Task: estimate the r²SCAN result for interstitial C at the asymmetric 64° grain boundary (8 -9 1 12)/(3 2 -5 -18) in hcp Ru (site ranked 66 of 106 from the most stable by a learned potential, 0.8 solute atoms per nm²).
Answer: minimum C-Ru distance 1.91 Å, Bader charge of the C solute -0.77 e and C solute Voronoi volume 10.1 Å^3